{"formula": "Ca3SnS4", "sg": "P4/mmm", "xc": "DFT-LDA", "remark": "doubtful: the gap is so narrow that the bands may be inverted", "directional harmonic mean hole mass ⟨1/m_h*⟩⁻¹ [mₑ]": 0.066}
{"formula": "tetragonal Bi1 F1 Na2 Sr1", "sg": "P4/mmm", "xc": "r2SCAN meta-GGA", "remark": "doubtful: two programs disagree under PBEsol", "directional harmonic mean hole mass ⟨1/m_h*⟩⁻¹ [mₑ]": 0.264}
{"formula": "trigonal Na6 O1 Po2", "sg": "P-3m1", "xc": "MS-B86bl", "directional harmonic mean hole mass ⟨1/m_h*⟩⁻¹ [mₑ]": 0.955}
{"formula": "trigonal Al1 Ga4 Sb6 Sc1", "sg": "P3m1", "xc": "GGA-PBEsol", "directional harmonic mean hole mass ⟨1/m_h*⟩⁻¹ [mₑ]": 0.143}
{"formula": "tetragonal Cu1 Ge1 S4 Tl1", "sg": "I-4", "xc": "DFT-LDA", "directional harmonic mean hole mass ⟨1/m_h*⟩⁻¹ [mₑ]": 0.267}
{"formula": "orthorhombic O8 Sn2 Ti1 V1", "sg": "Immm", "xc": "r2SCAN+D3(BJ)-ATM", "remark": "doubtful", "directional harmonic mean hole mass ⟨1/m_h*⟩⁻¹ [mₑ]": 3.037}
{"formula": "half-Heusler HfCoBi", "sg": "F-43m", "xc": "DFT-LDA", "remark": "doubtful", "directional harmonic mean hole mass ⟨1/m_h*⟩⁻¹ [mₑ]": 0.411}
{"formula": "Sc2GeSe4", "sg": "Fd-3m", "xc": "TM", "directional harmonic mean hole mass ⟨1/m_h*⟩⁻¹ [mₑ]": 0.377}
{"formula": "cubic Cd1 Ga4 O8 Zn1", "sg": "F-43m", "xc": "r2SCAN meta-GGA", "remark": "doubtful", "directional harmonic mean hole mass ⟨1/m_h*⟩⁻¹ [mₑ]": 2.022}
{"formula": "monoclinic As2 Be2 Ge1 P2 Sn1", "sg": "C2", "xc": "GGA-PBEsol", "directional harmonic mean hole mass ⟨1/m_h*⟩⁻¹ [mₑ]": 0.190, "modulus of rigidity (Hill average) [GPa]": 51.71, "E_VRH [GPa]": 126.7, "frequency of the highest optical mode at Γ in the computed cell [cm-1]": 585.0, "energy of mixing ΔE_mix (reference states: BeSnPAs and BeGePAs, both in space group I212121) [meV per atom]": 9.982, "ν (Hill average)": 0.225}
{"formula": "monoclinic In1 N4 Sc2 Y1", "sg": "P2/m", "xc": "GGA-PBEsol", "remark": "doubtful: two programs disagree under PBEsol", "directional harmonic mean hole mass ⟨1/m_h*⟩⁻¹ [mₑ]": 0.396}
{"formula": "triclinic Al1 Ga1 In2 S6", "sg": "P1", "xc": "EV93", "remark": "doubtful", "directional harmonic mean hole mass ⟨1/m_h*⟩⁻¹ [mₑ]": 0.801}
{"formula": "tetragonal B1 K1 O4 Ti1", "sg": "I-4", "xc": "GGA-PBEsol", "remark": "doubtful", "directional harmonic mean hole mass ⟨1/m_h*⟩⁻¹ [mₑ]": 2.098}
{"formula": "monoclinic Br2 Hf1 Se2", "sg": "C2/m", "xc": "r2SCAN+rVV10", "remark": "doubtful", "directional harmonic mean hole mass ⟨1/m_h*⟩⁻¹ [mₑ]": 1.914}
{"formula": "rhombohedral Ge2 S2 Sc2 Te3", "sg": "R3m", "xc": "OFR2", "directional harmonic mean hole mass ⟨1/m_h*⟩⁻¹ [mₑ]": 1.719}
{"formula": "triclinic Al1 O1 P1 Se1 Te2", "sg": "P1", "xc": "DFT-LDA", "directional harmonic mean hole mass ⟨1/m_h*⟩⁻¹ [mₑ]": 1.158}